We ran a search for surface states (r2SCAN) on pyrochlore Er2Ti2O7 (face: (2 1 1)) (remark: 4f levels left out) and found that its computed gap at the face is 2.61 eV.